Simulation summary

Calculations on AlB2-type ThSi₂ with r2SCAN yield a resistivity times mean free path along worst axis of 18.4 ×10⁻¹⁶ Ω m².
Calculations on Sc₂AgSn₄ [I4/mmm, #139] with r2SCAN yield a resistivity times mean free path along worst axis of 17.0 ×10⁻¹⁶ Ω m².
With r2SCAN, we obtain for Ti₄TaPd₃ [Pmmm, #47] a resistivity times mean free path along worst axis of 29.0 ×10⁻¹⁶ Ω m².
With r2SCAN, we obtain for ordered Mg₀.₂Zn₀.₈ [Cmcm, #63] a resistivity times mean free path along worst axis of 17.4 ×10⁻¹⁶ Ω m².
With r2SCAN, we obtain for NbMnSi [Pnma, #62] a resistivity times mean free path along worst axis of 32.8 ×10⁻¹⁶ Ω m² and a spin polarisation of current of -30 %.
With r2SCAN+rVV10, we obtain for Sr₃Y₄S₈ [C2/m, #12] a resistivity times mean free path along worst axis of 34.3 ×10⁻¹⁶ Ω m².
Calculations on La₄In₅ [P6₃/mcm, #193] with r2SCAN yield a resistivity times mean free path along worst axis of 34.9 ×10⁻¹⁶ Ω m².
With r2SCAN, we obtain for Sc₆IrAl₅ [Cmmm, #65] a resistivity times mean free path along worst axis of 43.4 ×10⁻¹⁶ Ω m².